{"compound": "OsSb₂", "system": "(100)-oriented film, ~9 Å thick", "method": "DFT-LDA", "work function [eV]": 4.84}
{"compound": "CsPbCl₂F", "space_group": "#65", "method": "GGA-PBE", "remark": "doubtful: the cell and its end members may not have kept one structure", "energy of mixing from CsPbF3 and CsPbCl3 in the Amm2 structure [meV/atom]": 8.572}
{"compound": "HfNbO₄", "space_group": "#14", "method": "GGA-PBE", "formation energy [eV/atom]": -2.95}
{"compound": "Ga₇AsSb₆", "space_group": "#160", "method": "GGA-PBE", "formation energy [eV/atom]": -0.18}
{"compound": "Li₂Au₅", "space_group": "#12", "system": "(100) surface, t_film = 14.0 Å", "method": "DFT-LDA", "calculated band gap [eV]": 0.00}
{"compound": "Ge3Si7", "space_group": "P1", "system": "neutral H interstitial, 30-atom cell", "method": "r2SCAN meta-GGA", "calculated widest gap near the Fermi level [eV]": 0.637, "calculated gap between filled and empty levels [eV]": 0.000, "lab value": "Si0.7Ge0.3 (alloy, amorphous): optical gap = 1.5 eV (film, hydrogenated (a-SiGe:H), Tauc plot)"}
{"compound": "TiTaSi₄", "space_group": "#38", "method": "r2SCAN meta-GGA", "density of states within about 0.4 eV of the Fermi level [states/eV per atom]": 0.377}
{"compound": "W2S3Te", "space_group": "Pmc21", "system": "sheet, 1 layer", "method": "r2SCAN+D3(BJ)", "electron effective mass [m_e]": 0.43}
{"compound": "InGa₂Al₃P₆", "space_group": "#8", "method": "GGA-PBEsol", "volume [Å³/atom]": 21.1}
{"compound": "Cu3Al4", "space_group": "C2/m", "method": "GGA-PBE", "density of states within about 0.2 eV of the Fermi level [states/eV per atom]": 0.345}
{"compound": "SrNi₂As₂", "space_group": "#139", "system": "(101) surface, t_film = 11.4 Å", "method": "GGA-PBEsol", "surface energy [J/m2]": 0.90}
{"compound": "Li₄As₃PSe₈", "space_group": "#8", "method": "revPBE", "remark": "doubtful: it includes the strain energy of another functional's geometry", "energy of mixing from LiAsSe2 and LiPSe2 in the C2/m structure [meV/atom]": 1.187}
{"compound": "CdS", "space_group": "#186", "system": "(101̄0) surface, t_film = 10.9 Å", "method": "GGA-PBE", "surface energy [J/m2]": 0.41}
{"compound": "ordered Hf₀.₇₅Zr₀.₂₅N", "space_group": "#221", "system": "Sn(Zr), 1-in-4 replacement", "method": "GGA-PBE", "lattice constant a [Å]": 4.578, "mean distance from the doped site to its 6 nearest neighbours [Å]": 2.299, "change in volume per atom [%]": 1.326}
{"compound": "InGa₃C₃", "space_group": "#187", "system": "(112̄0) surface, t_film = 3.4 Å", "method": "GGA-PBEsol", "ionization potential [eV]": 4.68}
{"compound": "wurtzite ZnTe", "space_group": "P63mc", "system": "(10-10) surface, 14.8 Å film", "method": "GGA-PBE", "surface energy [J/m2]": 0.21, "lab value": "ZnTe (F-43m): surface energy = 0.56 J/m² ((110) face, fracture energy, fracture experiments)"}